First-principles data

Calculations on HCOO on Cl-precovered Mo(110) (8.9 Cl/nm²) (1.12 nm² cell) with rev-vdW-DF2 (remark: the layer rearranges into a higher form than its reference, and a lower one may exist) yield a total net Bader charge summed over the adsorbate atoms of -0.66 e, a ΔΦ_ads of 0.12 eV and a highest-frequency harmonic mode of the adsorbate of 2939 1/cm.